Calculated properties

Q: What does DFT-HSE06 give for AgPdAu₂In [P3m1] (at the lattice parameters of CoPdAu₂In)?
A: The computed energy band gap is 0.00 eV.

Q: What does PET-OMat-S (machine-learned potential) give for PbGeAs₂ [I4̄2d] (remark: doubtful: it relaxed to a cell whose proportions differ from the given one's by over 8%)?
A: The elastic modulus C11 is 95.42 GPa, the elastic modulus C12 is 55.47 GPa, the elastic modulus C13 is 18.84 GPa, the elastic modulus C33 is 44.84 GPa and the elastic modulus C44 is 10.64 GPa.

Q: What does revTPSS give for VNbWRu₃ [P4mm] (remark: doubtful: it includes the strain energy of another functional's geometry)?
A: The formation energy is -0.10 eV per atom.

Q: What does DFT-r2SCAN give for NbMoCr₃C₂ [Cm]?
A: The d_min(Cr–first shell) is 2.032 angstrom and the maximum first-shell bond length around chromium is 2.354 angstrom.

Task: estimate the DFT-PBEsol result for L12 Fe3Ga [Pm-3m] (-2.25% uniaxial strain along [111]).
Answer: DOS within ~0.2 eV of E_F 0.570 states/eV per atom, ⟨v_F⟩ 2.646 10⁵ m/s, spin polarization near E_F 0.89 %, largest atomic spin magnetic moment 2.284 Bohr magnetons, MAE (positive for easy axis) -0.014 meV/atom and magnetocrystalline anisotropy energy density (positive for an easy axis) -0.194 MJ/m³
When unstrained Fe3Ga (Fm-3m) is measured, the ordered moment is 1.5 μB (for Fe, 298 K, site A).

Task: estimate the MACE-MPA-0 (machine-learned potential) result for La₆Co₂Pd [P3̄1c].
Answer: shear modulus (VRH average) 8.53 GPa, VRH Young's modulus 22.98 GPa, highest Gamma-point phonon wavenumber of the calculated cell 141.3 cm-1, energy relative to the P3̄1m ordering with 67% unlike pairs -2.898 meV/atom, Voigt-Reuss-Hill Poisson ratio ν_VRH 0.348 and longitudinal wave speed c_L in a polycrystal 2.493 km s⁻¹

Q: What does DFT-r2SCAN give for FeMnPt3Ni [P4mm] (at 4 GPa) (remark: not the ground state)?
A: The net magnetic moment μ is 1.46 μB per atom.

Task: estimate the DFT-r2SCAN result for FeCo₄Sn₅ [P4/mmm].
Answer: net magnetic moment μ 0.47 μB per atom

Q: What does DFT-r2SCAN give for Ga₄AlInN₆ [Cmmm] ([001] axis strained uniaxially by -0.8%)?
A: The ΔE vs. the undeformed cell is 0.488 meV/atom and the uniaxial normal stress (compression negative) is -2.014 GPa.

Task: estimate the DFT-r2SCAN result for Ti3Ta2AlC2 [P3m1] (on the lattice of Zr3Ta2AlC2) (remark: doubtful).
Answer: largest atomic spin magnetic moment 1.142 Bohr magnetons

Task: estimate the GW (G0W0@HSE06) result for GeCl₃ [R3̄] (external pressure of 2 GPa) (remark: doubtful: the result may owe much to the strain of another method's geometry).
Answer: reflectance R at λ = 589 nm 7.438 %, 589 nm refractive index 1.750, 193 nm refractive index 2.098 and absorption index k at 193 nm 0.000

Task: estimate the LAK result for Pd₂Si [P6̄2m] ([112̄0] axis strained uniaxially by +0.75%).
Answer: DOS within ~0.2 eV of E_F 0.200 states/eV per atom